A neutral iridium monovacancy (V$_\text{Ir}$) in GaZnIr$_{2}$ (space group #225) (pure-element reservoirs, 32-atom supercell) was studied in LDA (remark: doubtful: it includes the strain energy of another functional's geometry), where its formation enthalpy equals 1.10 eV.
Palladium incorporated on the aluminum sublattice (Pd$_\text{Al}$) in β1-AlCu$_{3}$ (12.5% Pd substitution) was studied in LDA, where its density of states within about 0.4 eV of the Fermi energy equals 0.272 states/eV per atom.
Zirconium incorporated on the tantalum sublattice (Zr$_\text{Ta}$) (site 1 of 2) in TaTiC (space group #160) (on 1 of 8 sublattice sites) was studied in AM05, where its density of states within about 0.4 eV of the Fermi energy equals 0.652 states/eV per atom.
Within r2SCAN, Cu$_{5}$Pt$_{4}$Ni$_{2}$W (space group #8) is found to have an atomic volume of 13.1 Å^3/atom.
Within r2SCAN, Al$_{4}$In$_{2}$As$_{3}$Sb$_{3}$ (space group #8) is found to have a calculated largest E$_{g}$ near the Fermi energy of 0.743 eV and a calculated electronic gap between occupied and empty levels of 0.743 eV.
The (101) surface of Fe4Pt5Ni4 (space group I4/m) (3.4 Å film) was studied in PBEsol+DMFT, where its largest screened d-shell local moment in the paramagnetic phase equals 2.956 Bohr magnetons and its largest unscreened (instantaneous) d-shell local moment equals 3.073 Bohr magnetons.
The (110) surface of NH4At (space group P-43m) (9.2 Å film) was studied in HSE06, where its geometric slab thickness excluding atomic radii equals 7.677 Å and its shortest interatomic distance equals 1.017 Å.
the CoMn$_{2}$Cr(110) surface (space group #123) (8.1 Å slab) was studied in LDA (remark: doubtful), where its magnetization M equals 1.10 μB per atom.